Calculated properties

Task: estimate the PBEsol (partly with r2SCAN force constants) + T-matrix and Boltzmann transport result for Ca at the Si position (Ca(Si)) in zinc-blende SiC (charge +1, 3 unpaired electrons, no free-carrier scattering, 1e20 defects/cm³) (remark: the same calculation in r2SCAN missed its lab check on dopants that give free carriers; the defect's scattering is probably a little low; leaves out scattering by the defect's spin or reorientation; may not be converged in the phonon mesh; from a small supercell, whose images affect the defect strongly).
Answer: lattice thermal conductivity at 300 K (with only the defect's force-constant change) 180 W/(m K)

Q: What does PBEsol (partly with r2SCAN force constants) + T-matrix and Boltzmann transport give for Ru at the Ga position (Ru(Ga)) in wurtzite GaN [#186] (charge +1, no free-carrier scattering, 1e20 defects/cm³, averaged over directions) (remark: the same calculation in r2SCAN missed its lab check on dopants that give free carriers; the defect's scattering is probably a little low; from a small supercell, whose images affect the defect strongly)?
A: The lattice thermal conductivity at 300 K (with only the defect's force-constant change) is 157 W/(m K).

Q: What does HSE06 (partly with r2SCAN force constants) + T-matrix and Boltzmann transport give for Zr on Ga's site in ZnInGaO4 [R3m] (ordered model, charge +1, no free-carrier scattering, 1e20 defects/cm³, averaged over directions) (remark: the same calculation in r2SCAN missed its lab check on dopants that give free carriers; the defect's scattering is probably a little low; the real, disordered material conducts heat much less well)?
A: The lattice thermal conductivity at 300 K (with only the defect's force-constant change) is 24.4 W/(m K).

Task: estimate the HSE06 (partly with r2SCAN force constants) + T-matrix and Boltzmann transport result for Fe on Mg's site in MgO [Fm-3m] (charge +1, 5 unpaired electrons, no free-carrier scattering, 1e20 defects/cm³) (remark: the same calculation in r2SCAN missed its lab check on dopants that give free carriers; the defect's scattering is probably a little low; leaves out scattering by the defect's spin or reorientation).
Answer: lattice thermal conductivity at 300 K (free paths limited by boundaries to 20 nm) 17.8 W/(m K), lattice thermal conductivity at 300 K (free paths limited by boundaries to 100 nm) 28.2 W/(m K) and lattice thermal conductivity at 300 K (free paths limited by boundaries to 1000 nm) 38.0 W/(m K)